Simulation summary

MgRhF<sub>5</sub> (C2/c) / r2SCAN / volume: 12.8 Å^3/atom
Li<sub>2</sub>YScPd<sub>2</sub>Sn<sub>2</sub> (P-4m2) / r2SCAN / volume: 18.1 Å^3/atom
CrPuO<sub>6</sub> (C2) / r2SCAN+rVV10 / volume: 13.6 Å^3/atom
Cs<sub>4</sub>GaI<sub>5</sub> (I4) / r2SCAN+rVV10 / volume: 52.3 Å^3/atom
Co2OF3 (Imma) / r2SCAN+U / volume: 11.1 Å^3/atom
Sr<sub>2</sub>Pt<sub>4</sub>In<sub>3</sub>Bi (P-4m2) / r2SCAN / volume: 24.0 Å^3/atom
Mn<sub>3</sub>SbTe<sub>3</sub> (P6<sub>3</sub>/m) / r2SCAN+rVV10 / volume: 26.9 Å^3/atom
Tm<sub>3</sub>Ni<sub>13</sub>B<sub>2</sub> (P6/mmm) / r2SCAN / volume: 12.2 Å^3/atom
C<sub>17</sub>H<sub>11</sub>NO (Pc) / r2SCAN+rVV10 / volume: 9.5 Å^3/atom
Zr5Ti2In5 (C2/m) / r2SCAN / volume: 21.5 Å^3/atom
BaAcAgS3 (Cmcm) / r2SCAN+rVV10 / volume: 27.2 Å^3/atom
Sr2Pd4Zn3Ga (P-4m2) / r2SCAN / volume: 19.7 Å^3/atom
TaOs<sub>3</sub>Be<sub>8</sub> (P3m1) / r2SCAN / volume: 9.9 Å^3/atom
Sr<sub>2</sub>MnIrO<sub>6</sub> (I4/m) / r2SCAN+U / volume: 12.2 Å^3/atom
Sb(SH)S (Pnma) / r2SCAN+rVV10 / volume: 20.2 Å^3/atom
MnP<sub>2</sub>S<sub>6</sub> (R3) / r2SCAN+rVV10 / volume: 20.9 Å^3/atom
ZrPtAgIn (F-43m) / r2SCAN / volume: 18.5 Å^3/atom
K2PtO3 (P63/mcm) / r2SCAN / volume: 14.7 Å^3/atom
CaRh3Sn2 (P6mm) / r2SCAN / volume: 19.9 Å^3/atom
BaIn<sub>4</sub>Ga (Cmcm) / r2SCAN / volume: 27.9 Å^3/atom
TiAsTe4 (C2/m) / r2SCAN+rVV10 / volume: 28.1 Å^3/atom
Ba<sub>3</sub>SrPd (Pmn2<sub>1</sub>) / r2SCAN+rVV10 / volume: 51.0 Å^3/atom
ScRhIr6 (Fm-3m) / r2SCAN / volume: 14.5 Å^3/atom
Sr2Pd4Bi3As (P-4m2) / r2SCAN / volume: 24.3 Å^3/atom